Computed values

Q: What does transition-state theory on RPBE//r2SCAN+rVV10 give for the reaction Ge2H6(g) + Cl* → GeH3* + GeH3Cl(g) (exchange with a surface group; the two bonds swap partners) at a surface Si atom that is rebonded to a step on Cl-covered Si(001)-2×1 with rebonded SB steps (4.73 nm² cell) (remark: not checked against measurements)?
A: The base-10 logarithm of the per-site rate (s⁻¹, per free site) of barrier crossing from the gas at 1 Torr and 400 °C is -21.1, the base-10 logarithm of the per-site rate (s⁻¹, per free site) of barrier crossing from the gas at 1 Torr and 600 °C is -15.8, the base-10 logarithm of the per-site rate (s⁻¹, per free site) of barrier crossing from the gas at 1 Torr and 800 °C is -12.5 and the base-10 logarithm of the per-site rate (s⁻¹, per free site) of barrier crossing from the gas at 1 Torr and 1000 °C is -10.2.

Task: estimate the transition-state theory on r2SCAN+rVV10 result for the reaction O-HfI3* + NH3 → O-HfI2(NH2)* + HI (co-reactant's ligand exchange; following O-H* + HfI4 → O-HfI3* + HI; the grafted Hf is bonded to one O and one OH of the surface) on α-cristobalite SiO2(101) terminated by 4.9 non-geminal single silanol groups per nm² (surface cell area 1.63 nm²) (remark: this method missed its lab check on barriers; a lower path may exist; the products lie above the transition state).
Answer: base-10 logarithm of the per-site rate (s⁻¹, per free site) of barrier crossing from the gas at 1 Torr and 300 °C -1.9, base-10 logarithm of the per-site rate (s⁻¹, per free site) of barrier crossing from the gas at 1 Torr and 400 °C -1.4, log10 k_ads→TS (k in s⁻¹) at 100 °C -7.9, log10 k_ads→TS (k in s⁻¹) at 200 °C -3.6, log10 k_ads→TS (k in s⁻¹) at 300 °C -0.7 and log10 k_ads→TS (k in s⁻¹) at 400 °C 1.3